First-principles data

Compound	Case	Theory	Remark	Optical permittivity perpendicular to c	Optical permittivity along c
wurtzite AlN with In on 8.33% of the cation sites	(0001) film at +2% biaxial strain, one quasi-random Al44In4N48 cell	DFT (PBEsol)	the same calculation in r2SCAN+rVV10 missed its lab check	4.84	5.03